Computed values

amorphous SiO2 with 4.1 OH per nm², reaction O-H* + HfCp(NMe2)3 → O-Hf(C5H5)(NMe2)2* + HNMe2 (HfCp(NMe2)3 = (cyclopentadienyl)tris(dimethylamido)hafnium) at a full inhibitor layer of pivalic acid (bound by tBuCOOH + OH* → C5H9O2* + H2O; 2.8 per nm²), less one molecule per cell,, 1.45 nm² cell, gas at 10 Pa
functional: transition-state theory on optB88-vdW//r2SCAN+rVV10
remark: not checked against measurements; an unconfirmed saddle; one patch of a glass that a learned potential made; the separated products may be too high; the slab has a lower form; with estimated vibrations
log10 of the net rate per site in s⁻¹ at 150 °C, ignoring competing reactions: 0.5
log10 of the net rate per site in s⁻¹ at 250 °C, ignoring competing reactions: -0.1
log10 of the net rate per site in s⁻¹ at 350 °C, ignoring competing reactions: -0.9

W(110) (clean surface), reaction Mo(NMe2)4 → Mo(NMe2)3* + NMe2* (Mo(NMe2)4 = tetrakis(dimethylamido)molybdenum) at a full inhibitor layer of butanethiol (bound by BuSH → C4H9* + S* + ½ H2; 2.7 per nm²), in-plane cell area 1.48 nm², pressure of the gas 10 Pa
functional: transition-state theory on r2SCAN+rVV10
remark: not checked against measurements; an unconfirmed saddle; the inhibitors move aside, over an unknown barrier; the product can fall back, so it assumes a further step that takes 1 s; with estimated vibrations
log10 of the net rate per site in s⁻¹ at 150 °C, ignoring competing reactions: -16.2
log10 of the net rate per site in s⁻¹ at 250 °C, ignoring competing reactions: -14.4
log10 of the net rate per site in s⁻¹ at 350 °C, ignoring competing reactions: -13.9

amorphous HfO2 with 6.7 OH per nm², reaction [C2H3O2]* + Hf(MeCp)2Me(OMe) → Me* + [C2H3O2]Hf(MeCp)2(OMe)* (Hf(MeCp)2Me(OMe) = methoxo(methyl)bis(methylcyclopentadienyl)hafnium) at a full inhibitor layer of acetic acid (bound by AcOH + OH* → C2H3O2* + H2O; 6.7 per nm²), less one molecule per cell,, 1.19 nm² cell, gas at 10 Pa
functional: transition-state theory on r2SCAN+rVV10
remark: not checked against measurements; one patch of a glass that a learned potential made; the product can fall back, so it assumes a further step that takes 1 s; with estimated vibrations
log10 of the net rate per site in s⁻¹ at 150 °C, ignoring competing reactions: -23.9
log10 of the net rate per site in s⁻¹ at 250 °C, ignoring competing reactions: -22.6
log10 of the net rate per site in s⁻¹ at 350 °C, ignoring competing reactions: -21.8

amorphous Si3N4 with 4.3 NH2 and 4.3 NH per nm², reaction N-H* + Ru(tmm)(CO)3 → N-Ru(CO)3(tmm·H)* (Ru(tmm)(CO)3 = tricarbonyl(trimethylenemethane)ruthenium) at a full inhibitor layer of hexafluoroacetylacetone (enol) (bound by Hhfac + NH2* → C5HO2F6* + NH3; 1.7 per nm²), 1.16 nm² cell, gas at 10 Pa
functional: transition-state theory on optB88-vdW//r2SCAN+rVV10
remark: not checked against measurements; from a constrained structure, not a true saddle; its edge-sharing tetrahedra may be unusually reactive; one patch of a glass that a learned potential made; the product can fall back, so it assumes a further step that takes 1 s; the slab has a lower form; with estimated vibrations
log10 of the net rate per site in s⁻¹ at 150 °C, ignoring competing reactions: -25.6
log10 of the net rate per site in s⁻¹ at 250 °C, ignoring competing reactions: -22.2
log10 of the net rate per site in s⁻¹ at 350 °C, ignoring competing reactions: -20.8

bare Ru(0001), reaction [C5H6O2]H* + Ru(EtCp)2 → [C5H6O2]Ru(EtCp)* + EtCpH (Ru(EtCp)2 = bis(ethylcyclopentadienyl)ruthenium) at a full inhibitor layer of acetylacetone (enol) (bound by Hacac → C5H7O2* + ½ H2; 2.5 per nm²), 1.57 nm² cell, gas at 10 Pa
functional: transition-state theory on optB88-vdW//r2SCAN+rVV10
remark: not checked against measurements; the product can fall back, so it assumes a further step that takes 1 s; with estimated vibrations
log10 of the net rate per site in s⁻¹ at 150 °C, ignoring competing reactions: -17.1
log10 of the net rate per site in s⁻¹ at 250 °C, ignoring competing reactions: -16.3
log10 of the net rate per site in s⁻¹ at 350 °C, ignoring competing reactions: -14.3